Computed values

Formula  Space group  System  Functional  Remark  Specific surface energy [J/m2]
Sr2PdO3  Immm  (100) surface, 3.6 Å film  r2SCAN  doubtful: it includes the strain energy of another functional's geometry  0.95
(10-10)-oriented CoNi<sub>2</sub>Al<sub>3</sub> surface  P-3m1  17.5 Å film  PBEsol  -  2.25
(0 1 0)-oriented Pt2Mo-type VNi<sub>2</sub> surface  Immm  3.5 Å film  MACE-MPA-0 (machine-learned potential)  -  2.62
(0 1 0)-oriented ordered In<sub>0.75</sub>Ga<sub>0.25</sub>Sb surface  Cm  11.5 Å film  PBE  -  0.36
(10-10)-oriented LaNiZn surface  P-62m  6.2 Å film  MACE-MPA-0 (machine-learned potential)  -  1.03
(10-10)-oriented ZrSiC<sub>2</sub> surface  P6<sub>3</sub>mc  5.7 Å film  PET-MAD-S 1.6 (machine-learned potential)  -  1.42
(1 0 0)-oriented tetragonal Pt<sub>2</sub>Si surface  -  7.9 Å film  SevenNet-l3i5 (machine-learned potential)  doubtful  1.14
(1 0 0)-oriented AgInSe<sub>2</sub> surface  P4/nmm  7.9 Å film  PBEsol+D3(BJ)  doubtful: it includes the strain energy of another functional's geometry  1.00
(11-20)-oriented ZnCd<sub>2</sub>Se<sub>2</sub>Te surface  P3m1  8.8 Å film  MACE-MPA-0 (machine-learned potential)  -  0.24
NiAl3  C2/m  (010) surface, 4.2 Å film  PBE  doubtful: it includes the strain energy of another functional's geometry  1.22
(1 0 0)-oriented β-Ga<sub>2</sub>O<sub>3</sub> surface  -  6.0 Å film  PBE+D3(BJ)  doubtful: it includes the strain energy of another functional's geometry  0.82
(0 0 1)-oriented W<sub>2</sub>MoSi<sub>6</sub> surface  C222  19.9 Å film  LDA  doubtful: it includes the strain energy of another functional's geometry  2.40
(1 1 0)-oriented Fe<sub>5</sub>Co<sub>4</sub>Ni surface  P4/mmm  4.0 Å film  r2SCAN  doubtful: it includes the strain energy of another functional's geometry  2.45
(1 1 0)-oriented B33 ZrNi surface  -  12.5 Å film  PBEsol  doubtful: it includes the strain energy of another functional's geometry  2.17
(11-20)-oriented ordered In<sub>0.5</sub>Ga<sub>0.5</sub>P surface  P3m1  8.1 Å film  PBE  -  0.50
CdHgSTe  P3m1  (11-20) surface, 8.7 Å film  PBEsol  -  0.16
(11-20)-oriented PtNiAl<sub>3</sub> surface  P3m1  6.2 Å film  r2SCAN  -  1.69
(0 1 0)-oriented ordered Mg<sub>0.25</sub>Cd<sub>0.25</sub>Zn<sub>0.5</sub>O surface  Amm2  11.8 Å film  vdW-DF-cx  doubtful: it includes the strain energy of another functional's geometry  2.65
CuSe2  Pnnm  (100) surface, 10.0 Å film  PBE  doubtful: it includes the strain energy of another functional's geometry  0.35
(0 1 0)-oriented C54 TiSi<sub>2</sub> surface  -  6.1 Å film  PBE  doubtful: it includes the strain energy of another functional's geometry  1.95
Nb2WCN2  P3m1  (11-20) surface, 7.4 Å film  PBE  -  3.02
(1 0 0)-oriented PtCuAl<sub>4</sub> surface  I422  9.1 Å film  WC  -  1.61
(0 0 1)-oriented FePtSi<sub>2</sub> surface  P2<sub>1</sub>  14.0 Å film  PET-OMat-S (machine-learned potential)  -  1.32
InBP2  R3m  (11-20) surface, 5.4 Å film  PBEsol  -  0.20